DFT results

With r2SCAN+rVV10//rev-vdW-DF2, we obtain for the reaction TiF4* + SiI3* → TiF3* + SiFI3* on Si/Ti-terminated C54-TiSi2(131) (axes a < b < c) (remark: the same calculation in rev-vdW-DF2 missed its lab check; only an estimate, as no saddle converged) an activation energy relative to the separately adsorbed reactants of 1.61 eV. With RPBE//rev-vdW-DF2, we obtain for the step in which adsorbed HCOOH and adsorbed Br react to give adsorbed HCOO and adsorbed HBr on W(110) an activation energy relative to the separately adsorbed reactants of 1.39 eV.